Calculated properties

formula & symmetry & method & remark & result \\
\hline
monoclinic Cl4 Cs2 O2 Pu1 & C2/m & r2SCAN+U & - & d_NN(Pu–O) 1.74 Å; d_NN(Pu–Cl) 2.68 Å; d_NN(Cs–Cl) 3.56 Å \\
VFe2Ni & P4/mmm & r2SCAN & - & absorptive part of the interband relative permittivity at 0.5 eV 59; absorptive part of the interband relative permittivity at 0.75 eV 34; absorptive part of the interband relative permittivity at 1 eV 26; absorptive part of the interband relative permittivity at 1.25 eV 26; absorptive part of the interband relative permittivity at 1.5 eV 35; absorptive part of the interband relative permittivity at 2 eV 44 \\
monoclinic C₈H₁₂N₂O₈Zn & P2₁/c & r2SCAN+rVV10 & - & density of states effective mass for electrons 15 m_0; N_c at 300 K 1.4e+21 per cm³; energy distance from the lowest conduction band to the next 0.00 eV; effective hole mass 15 m_0; m*_DOS,h 15 m_0; 300 K effective density of valence-band states N_V 1.4e+21 per cm³ \\
rhombohedral Al1 Sc2 Zn16 & R3m & r2SCAN & metallic, and in good metals electrons carry most of the heat & K/μ 1.57; v_l 5.18 km/s; shear-wave speed c_s 3.04 km/s; mean sound speed 3.37 km/s; Debye temperature 407 K; κ_L,min 1.0 W m-1 K-1 \\
orthorhombic Se1 Y2 & Cmcm & r2SCAN+rVV10 & - & electronic DOS at the Fermi energy 0.67 per eV per atom \\
triclinic O14 P4 Sn1 V2 & P1 & r2SCAN+U & - & mean Bader atomic volume of tin 22.1 Å3; mean Bader atomic volume of vanadium 7.9 Å3; mean Bader atomic volume of phosphorus 2.8 Å3; mean Bader atomic volume of oxygen 15.2 Å3 \\
orthorhombic Br1 Ce3 O4 & Cmcm & HSE06 & - & magnitude of the largest Ce magnetic moment within atomic spheres 0.93 Bohr magnetons \\
tetragonal Ge4 Ni4 Sr1 & I4/m & r2SCAN & - & calculated bandgap 0.0 eV \\
orthorhombic Be1 Zr1 & Cmcm & r2SCAN & - & bare Drude plasma energy 3.75 eV; minimum unscreened plasma energy over polarizations 2.82 eV; lowest volume plasmon energy E_p 6.88 eV; Q_LSP (−ε′/ε″) at 633 nm 0.14; solar absorptance of an opaque sample 43 %; visible light transmittance of a 10 nm film 33 % \\
tetragonal La1 P2 Pt2 & I4/mmm & r2SCAN & - & intraband plasma frequency 3.02 eV; √⟨v_F²⟩ 6.22 ×10⁵ m/s; electrical resistivity times electron MFP 35.0 ×10⁻¹⁶ Ω m²; minimum unscreened plasma frequency 2.20 eV; ħω_p (max) 3.36 eV; ρ_0λ along the best axis 29.2 ×10⁻¹⁶ Ω m² \\
trigonal Bi3 Pt2 Te1 & P-3m1 & r2SCAN+rVV10 & - & color coordinate L* 83; a* coordinate in CIELAB color space 4; b* 1; C* (CIELAB color) 4 \\
orthorhombic Fe1 Ni4 Y1 & Cmmm & r2SCAN & - & electric field gradient (EFG) V_zz at yttrium nuclei 6.73 ×10²¹ V/m²; yttrium electric field gradient (EFG) asymmetry parameter 0.28; electric field gradient (EFG) V_zz at iron nuclei 5.65 ×10²¹ V/m²; iron electric field gradient (EFG) asymmetry parameter 0.61 \\